Computed values

At the DFT (r2SCAN) level, BaSrBiSbO6 [R3] shows an elastic modulus c$_{11}$ of 209 GPa, an elastic modulus c$_{12}$ of 112 GPa, an elastic modulus c$_{13}$ of 83.8 GPa, an elastic modulus c$_{33}$ of 192 GPa, an elastic modulus c$_{44}$ of 29.4 GPa and an elastic modulus c$_{14}$ of -13.1 GPa.
According to DFT (r2SCAN), tetragonal LaRh$_{2}$Ge$_{2}$ [I4/mmm] has a transition temperature T$_{c}$ calculated with μ* set to 0.10 of 0.00 K and a transition temperature T$_{c}$ calculated with μ* set to 0.16 of 0.00 K.